Simulation summary

[r²SCAN+rVV10//rev-vdW-DF2] the reaction N2H4* → NH2NH* + H* on Ru(10-15) precovered with 1.8 acac per nm², 1.69 nm² cell, acac: acetylacetonate (remark: the same calculation in rev-vdW-DF2 missed its lab check on clean surfaces' barriers; any barrier to entering the layer is left out): TS energy vs. gas-phase reactant = -1.88 eV
[r²SCAN+rVV10//rev-vdW-DF2] reaction Rh(CH2CHCHCH2)(Cp)* → Rh(Cp)* + CH2CHCHCH2* on Rh(111) precovered with 7.6 CO per nm², 1.57 nm² cell (remark: the same calculation in rev-vdW-DF2 missed its lab check on clean surfaces' barriers; a lower path may have been missed; DFT didn't follow the whole path; the slab's lower magnetic state isn't used): TS energy vs. gas-phase reactant = -2.03 eV
[RPBE//rev-vdW-DF2] NH3* → NH2* + H* on Mo(321) already carrying 10.8 × 10¹⁴ F adatoms/cm², 1.11 nm² cell (remark: any barrier to entering the layer is left out): TS energy vs. gas-phase reactant = 0.97 eV
[optB88-vdW//rev-vdW-DF2] reaction Ir(C2H4)2(acac)* → Ir(C2H4)(acac)* + C2H4* on Ir(111) precovered with 7.4 O per nm², 1.61 nm² cell, acac: acetylacetonate (remark: the same calculation in rev-vdW-DF2 missed its lab check on clean surfaces' barriers; any barrier to entering the layer is left out): TS energy vs. gas-phase reactant = -0.66 eV